First-principles data

Task: estimate the GLLB-SC result for rutile SnO2 [P42/mnm] (-1% biaxial strain in the (001) plane).
Answer: direction-averaged hole mass mh (harmonic mean) 1.866 mₑ

Task: estimate the PBE+D3 result for ordered AlP0.5As0.5 [R3m].
Answer: direction-averaged hole mass mh (harmonic mean) 0.310 mₑ

Task: estimate the r²SCAN result for Ba3PbS4 [Pm-3m].
Answer: direction-averaged hole mass mh (harmonic mean) 0.277 mₑ

Task: estimate the r²SCAN result for Sn2WSiO8 [R3m].
Answer: direction-averaged hole mass mh (harmonic mean) 3.275 mₑ

Task: estimate the r2SCAN+D3(BJ) result for HgCl [I4/mmm] (+2% biaxial strain in the (100) plane) (remark: doubtful).
Answer: direction-averaged hole mass mh (harmonic mean) 1.021 mₑ

Task: estimate the r²SCAN result for Zr2TiO6 [P-3m1].
Answer: direction-averaged hole mass mh (harmonic mean) 0.727 mₑ

Q: What does GGA-PBE give for InAl2Sb3 [P1] (+3% uniaxial strain along [001]) (remark: doubtful: it relaxed to a cell whose proportions differ from the given one's by over 8%)?
A: The direction-averaged hole mass mh (harmonic mean) is 0.070 mₑ, the strain-induced change in total energy is 6.011 meV/atom and the σ_uniaxial (tensile > 0) is 1.988 GPa.

Q: What does GGA-PBE give for a nanosheet of AlPN2 (+1.6% biaxial strain in its plane) (remark: doubtful)?
A: The direction-averaged hole mass mh (harmonic mean) is 1.434 mₑ.

Q: What does WC give for ordered Ga0.25Al0.75N [P-43m] (+5.4% shear strain between [001] and [110])?
A: The direction-averaged hole mass mh (harmonic mean) is 0.661 mₑ.

Q: What does GGA-PBEsol give for A-type Sc2O3?
A: The direction-averaged hole mass mh (harmonic mean) is 0.789 mₑ.

Experimentally, unstrained Si (Fd-3m) has a hole mass of 0.49 m_e (300 K).
Q: What does GFN1-xTB (tight binding) give for 4H-Si [P63/mmc] (+1% biaxial strain in the (11-20) plane)?
A: The direction-averaged hole mass mh (harmonic mean) is 0.405 mₑ, the strain-induced change in total energy is 2.296 meV/atom and the mean biaxial stress (tension positive) is 1.649 GPa.

Q: What does PBE+D3(BJ) give for B1 CsI?
A: The direction-averaged hole mass mh (harmonic mean) is 1.229 mₑ.

Q: What does GGA-PBEsol give for Ca3In2As4 [Pnnm] (-1.5% biaxial strain in the (010) plane) (remark: doubtful: the gap is so narrow that the bands may be inverted)?
A: The direction-averaged hole mass mh (harmonic mean) is 0.079 mₑ.

Task: estimate the optB88-vdW result for Ga3AlN4 [Cm].
Answer: direction-averaged hole mass mh (harmonic mean) 0.460 mₑ

Q: What does GFN1-xTB (tight binding) give for NaCl-type AgI (remark: doubtful)?
A: The direction-averaged hole mass mh (harmonic mean) is 0.378 mₑ.

Task: estimate the GGA-PBEsol result for GeTiO4 [P63] (remark: doubtful).
Answer: direction-averaged hole mass mh (harmonic mean) 2.951 mₑ

Task: estimate the GGA-PBE result for SrSc2HfO6 [P4/mmm].
Answer: direction-averaged hole mass mh (harmonic mean) 1.032 mₑ

Q: What does GLLB-SC give for SnPt2S6 [P-31m] (-1% biaxial strain in the (0001) plane)?
A: The direction-averaged hole mass mh (harmonic mean) is 0.823 mₑ.

Task: estimate the GGA-PBE result for CaCO3 [Pnma] (remark: doubtful).
Answer: direction-averaged hole mass mh (harmonic mean) 2.868 mₑ

Q: What does rSCAN give for defect chalcopyrite CdIn2Te4?
A: The direction-averaged hole mass mh (harmonic mean) is 0.212 mₑ.

Task: estimate the AM05 result for SrHfO3 [P63/mmc].
Answer: direction-averaged hole mass mh (harmonic mean) 1.596 mₑ

Task: estimate the rev-vdW-DF2 result for ordered Sn0.5Ge0.5Se [Pmc21] (+1% biaxial strain in the (001) plane, other dimensions held).
Answer: direction-averaged hole mass mh (harmonic mean) 0.398 mₑ, strain-induced change in total energy 1.230 meV/atom and mean biaxial stress (tension positive) 0.829 GPa

Q: What does LAK give for NaSbTe2 [P3m1] (remark: doubtful)?
A: The direction-averaged hole mass mh (harmonic mean) is 0.124 mₑ.

Task: estimate the PBE+D3(BJ) result for GeSi3O8 [C2/m].
Answer: direction-averaged hole mass mh (harmonic mean) 1.313 mₑ